- Rb2MgZnAu2Te4 in C222: r2SCAN hole eff. mass (directional harmonic avg.) 0.639 mₑ, excess enthalpy over a mechanical mixture of Cmme RbMgAuTe2 and Cmme RbZnAuTe2 -0.310 meV/atom
- Cu1 Ni1 Pt1 Ta1 in I-4m2, No. 119: EAM (force field) G_Hill 49.88 GPa, Young's modulus (Voigt–Reuss–Hill average) 138.1 GPa, stiffness matrix element C11 234.6 GPa, stiffness matrix element C12 205.1 GPa, stiffness matrix element C13 178.0 GPa, stiffness matrix element C33 212.6 GPa
- C3 Ge2 Si3 in Pm, No. 6, N-on-C substitution (N_C) (site 1 of 3), site fraction 1/12: LDA density of states within about 0.4 eV of the Fermi energy 0.165 states/eV per atom
- Al1 As1 Ga1 P1 in P3m1, No. 156, neutral antisite Al on the P sublattice (Al_P), 36-atom supercell, referenced to the pure elements: SevenNet-l3i5 (machine-learned potential) ΔE_f 3.02 eV